First-principles data

orthorhombic InS (010) on a tetragonal Bi2O2Te (103) substrate, fit 2
functional: r2SCAN+rVV10 with HSE06 band edges
valence offset (film less substrate): -0.448 eV
conduction offset (film less substrate): 1.24 eV

rhombohedral BiFeO3 (11-20) on a cubic SrTiO3 (110) substrate
functional: r2SCAN+rVV10 with HSE06 band edges
valence offset (film less substrate): 0.436 eV
conduction offset (film less substrate): 0.481 eV
measured: the interface of SrTiO3 with BiFeO3: valence band offset = 1 eV (BiFeO3's edge is the higher)

tetragonal Ba2SnO4 (001) on a zircon-type CaCrO4 (101) substrate
functional: r2SCAN+rVV10 with HSE06 band edges
valence offset (film less substrate): 1.36 eV
conduction offset (film less substrate): 2.22 eV

orthorhombic SrCaSn (100) on a K2NiF4-type Ba2ZrS4 (001) substrate
functional: r2SCAN+rVV10 with HSE06 band edges
valence offset (film less substrate): 2.11 eV
conduction offset (film less substrate): 1.37 eV